First-principles data

When ilmenite-type cadmium metastannate is calculated with r2SCAN meta-GGA, the computed Kane energy at the minimum direct band gap is 0.00 eV and the computed absorption onset relative to the band gap is 0.54 eV.

We ran r2SCAN meta-GGA on beta-antimony dioxide and found that its computed Kane energy at the minimum direct band gap is 0.09 eV.

When CuORb in No. 139 is calculated with r2SCAN meta-GGA, the computed Kane energy at the minimum direct band gap is 0.00 eV.

When InLiP<sub>2</sub>Se<sub>6</sub> in No. 163 is calculated with r²SCAN+rVV10, the computed Kane energy at the minimum direct band gap is 0.00 eV.

We ran r²SCAN+D4 on CCdClLu in No. 164 and found that its computed Kane energy at the minimum direct band gap is 0.22 eV and its computed absorption onset relative to the band gap is 0.15 eV.

When BrCaSe in No. 14 is calculated with r2SCAN meta-GGA, the computed Kane energy at the minimum direct band gap is 7.07 eV.

We ran r²SCAN+D4 on CClLuZn in No. 164 and found that its computed Kane energy at the minimum direct band gap is 0.83 eV and its computed absorption onset relative to the band gap is 0.42 eV.

We ran r²SCAN+rVV10 on LiCuS in P63/mmc and found that its computed Kane energy at the minimum direct band gap is 1.82 eV.

We ran r²SCAN+rVV10 on sodium beryllium borate fluoride in No. 9 (gap: HSE06, wavelength: 589, thickness: 500) and found that its computed Kane energy at the minimum direct band gap is 0.00 eV.

We ran r2SCAN meta-GGA on ordered Mg<sub>0.25</sub>Cd<sub>0.75</sub>Se in No. 121 and found that its computed Kane energy at the minimum direct band gap is 9.99 eV and its computed absorption onset relative to the band gap is 0.09 eV.

When CdMg<sub>2</sub>MoO<sub>6</sub> in No. 146 (gap: HSE06, wavelength: 589, thickness: 500) is calculated with r2SCAN meta-GGA, the computed Kane energy at the minimum direct band gap is 0.06 eV.

We ran DFT (PBE) on HoBiCd2O6 in R3 (gap: HSE06, wavelength: 589, thickness: 500) (remark: 4f levels left out) and found that its computed Kane energy at the minimum direct band gap is 0.05 eV.